Simulation summary

lithium thallium aluminum selenide Li2TlAlSe4 (I-4, tetragonal), -3% (001) biaxial strain | MS2 | V/N: 24.3 A^3/atom
Cs3TlF4 (R3m) | PBEsol+D3(BJ) (remark: without LO-TO splitting) | top zone-centre optical mode: 212 cm⁻¹
AgTlGeF6 (P312, trigonal) | HSE06 | V/N: 19.0 A^3/atom
lanthanum aluminum selenide La2Al2Se (R-3m, rhombohedral) | r²SCAN | phonon-limited in-plane resistivity ρab at room temperature: 61.23 uOhm cm | c-axis electron-phonon resistivity at room temperature: 66.58 uOhm cm | λep: 0.380 | electronic mean free path ℓ at room temperature: 5.432 nm